First-principles data

When GdScO3 (perovskite) (Pnma phase, (110) film biaxially strained by -2%, pseudocubic setting with a ≤ b) is calculated with PBEsol (remark: not checked against measurements), the a-axis lattice constant is 3.963 Å, the b-axis length is 3.963 Å, the cell length c is 3.860 Å, the unit-cell volume per formula unit (V/Z) is 60.56 Å^3, the average cation–anion–cation bond angle between linked octahedra is 141.0 ° and the maximum lattice angle deviation from 90° is 2.9 °.
When substitutional Pd on the Ti site in amorphous TiB2 (mean of the per-site values) is calculated with PBEsol on r2SCAN geometries (remark: not checked against measurements; a learned potential made the glass; some hops end in hardly any well; some hops differ from the host atom's; sites were chosen for an easy hop of the host's atom), the ΔQ relative to Ti self-diffusion (ΔE_m − E_b, vacancy mechanism, E_b > 0 for attraction) is -0.93 eV.
When a shorted FeCAP made of (001)-oriented Pca21 ZrO2 and W(110) electrodes (8 cation planes thick, bcc W strained to fit the film, abrupt single-domain model, polarization counted from cubic fluorite, with 1 O removed for each outermost cation at its top interface, at the bottom electrode) is calculated with PBEsol on r2SCAN+rVV10 geometries (remark: the same calculation in r2SCAN+rVV10 missed its lab check; includes any change in the interface's bonding), the Φ_n(P away from electrode) − Φ_n(P toward electrode) is -0.47 eV.
When the reaction Ti* + 4 F* + 2 HCOOH(g) → Ti vacancy + TiF2(HCOO)2(g) + 2 HF(g) at a top Ti atom (originally bonded to 4 O and 2 F) on fluorinated anatase TiO2(101), with 10.3 F per nm² (1.16 nm² surface cell) is calculated with RPBE//r2SCAN+rVV10 (remark: r2SCAN+rVV10 missed its lab check on which materials etch), the total reaction energy per atom removed is 2.35 eV.
When a free-standing [010] nanowire (d = 0.79 nm) of orthorhombic Ru2 Si1 (space group #62) (wire stoichiometry Ru10Si5, 15 atoms in the 1D unit cell) is calculated with RPBE on rescaled r2SCAN geometries (remark: this method missed its lab check on elements' work functions), the Φ is 4.35 eV.
We ran r2SCAN on the vanadium–vacancy pair moving on the tungsten sublattice in body-centered cubic tungsten (path: the lowest for long-range travel) (remark: a rival form or path lies close; the same calculation in PBEsol missed its lab check) and found that its activation volume for migration (positive when the barrier increases with pressure) is 0.7 Å^3, its lowest slope of migration energy vs. tensile biaxial strain in the (110) plane among hop orientations is -79 meV/%, its rate of change of the diffusion barrier with equibiaxial tensile strain in the (110) plane, highest value over orientations is 48 meV/%, its minimum strain derivative of the migration barrier over orientations, uniaxial stress along [100] (tensile strain positive) is -8 meV/% and its (∂E_m/∂ε)_max over orientations, uniaxial stress along [100], tension positive is -3 meV/%.
We ran rev-vdW-DF2 on monolayer boron phosphide on a polar monolayer of α-In2Se3-type Ga2Se3 (2×2 on √3×√3 cells, rotated by 30°, the polar layer strained to fit, as the polar layer's dipole switches from away from boron phosphide to toward it) (remark: not checked against measurements) and found that its change in electrostatic potential difference (top vacuum minus bottom vacuum) is 2.129 V, its change in the valence band offset (boron phosphide's edge minus the polar layer's) is -0.948 eV, its change in the conduction band offset (boron phosphide's edge minus the polar layer's) is -1.460 eV and its change in the mean electrostatic potential at boron phosphide's atoms relative to the polar layer's is 0.972 V.
We ran PBE0-D3(BJ) on r2SCAN+rVV10 geometries on one He atom in amorphous LaAlO3 (at one cell's lowest site, centred 2.38 Å from the nearest atom of the undisturbed glass, closest contact He to O 2.55 Å) (remark: not checked against measurements; a learned potential made the glass) and found that its energy of solution from the gas phase (negative if energetically favourable) is 0.17 eV.